Compound & Case & Theory & Minimum Ta-W distance [Å] & Bader charge of the Ta solute [e] & Increase in normal expansion over the pure, solute-free grain boundary [Å] \\
\hline
Ta-decorated Σ9 (114)[1-10] symmetric tilt grain boundary in bcc W & solute in place of W, solute density per area 1.17 nm⁻² & r²SCAN & 2.73 & 1.05 & 0.01 \\